Calculated properties

At the LDA level, intermetallic BaRhIrSn2 (I-4m2) shows a density of states within about 0.2 eV of the Fermi level of 0.450 states/eV per atom.
At the PBEsol level, intermetallic AgZnBi (C2/m) shows a density of states within about 0.2 eV of the Fermi level of 0.224 states/eV per atom, a shear modulus (Hill average) of 19.38 GPa, a Young's modulus (Hill average) of 52.76 GPa, a Poisson's ratio (Hill average) of 0.361, a longitudinal speed of sound in a polycrystal of 3.030 km/s and a transverse speed of sound in a polycrystal of 1.412 km/s.
According to r2SCAN, intermetallic Sc2Au2Zn3 (C2/m) (under biaxial strain of +2.4% in the (100) plane, other dimensions fixed) has a density of states within about 0.2 eV of the Fermi level of 0.484 states/eV per atom, an energy relative to the unstrained cell of 13.76 meV/atom and a mean in-plane stress, positive in tension of 5.111 GPa.
At the AM05 level, simple cubic Si (biaxially strained by +2.25% in the (001) plane) shows a density of states within about 0.2 eV of the Fermi level of 0.429 states/eV per atom and a mean Fermi velocity of 13.07 10⁵ m/s.
According to PBEsol, intermetallic Ti6NiAl (Pm-3) (biaxially strained by -1% in the (001) plane) has a density of states within about 0.2 eV of the Fermi level of 1.341 states/eV per atom, an energy relative to the unstrained cell of 2.057 meV/atom and a mean in-plane stress, positive in tension of -2.298 GPa.
At the HSE06 level, D03-ordered AlFe3 (uniaxial strain ∥ [111]: -3.6%) (remark: doubtful: the cells may be in different spin or electronic states, so their differences needn't come from the stated change) shows a density of states within about 0.2 eV of the Fermi level of 0.375 states/eV per atom, a spin polarisation near the Fermi level of -35.23 %, a largest spin moment on one atom of 2.962 μB, an energy relative to the unstrained cell of -3.277 meV/atom and a uniaxial stress, positive in tension of -4.497 GPa. When unstrained AlFe3 (DO3, Fm-3m) is measured, the ordered moment is 2.18 μB (for Fe, 300 K, Fe_II site, spin moment, corrected to perfect atomic order).
According to optB88-vdW, intermetallic Co2Ni3Al3 (Amm2) has a density of states within about 0.2 eV of the Fermi level of 0.689 states/eV per atom, a spin polarisation near the Fermi level of -50.04 % and a largest spin moment on one atom of 0.689 μB.
At the WC level, intermetallic Pd4Cd3Al (I4/mmm) shows a density of states within about 0.2 eV of the Fermi level of 0.386 states/eV per atom.
At the r2SCAN+D3(BJ)-ATM level, V2CSb (P6_3/mmc) (under biaxial strain of +4.5% in the (0001) plane, other dimensions fixed) shows a density of states within about 0.2 eV of the Fermi level of 0.918 states/eV per atom, an energy relative to the unstrained cell of 62.14 meV/atom and a mean in-plane stress, positive in tension of 15.13 GPa.
At the WC level, intermetallic Rb2KHg3Bi2 (R-3m) shows a density of states within about 0.2 eV of the Fermi level of 0.752 states/eV per atom.
According to r2SCAN, intermetallic CoFe3Ni4 (P4/mmm) (+4.5% shear, axes [100] and [001]) has a density of states within about 0.2 eV of the Fermi level of 0.599 states/eV per atom, a spin polarisation near the Fermi level of -59.57 % and a largest spin moment on one atom of 3.025 μB.
According to LDA, molybdenum zinc carbide (Mo2Zn2C) (P6_3/mmc) has a density of states within about 0.2 eV of the Fermi level of 0.760 states/eV per atom.